DFT results

| compound | symmetry | method | ratio of absorption cross-section to particle volume for a small sphere suspended in water at wavelengths of 400 to 700 nm [μm²/μm³] | ratio of absorption cross-section to particle volume for a small sphere suspended in water at wavelengths of 700 to 1350 nm [μm²/μm³] |
|---|---|---|---|---|
| KCuSe3 | C2/c | r2SCAN+rVV10 | 18 | 8.9 |
| L21 Cu2TiIn | - | r²SCAN | 12 | 7.2 |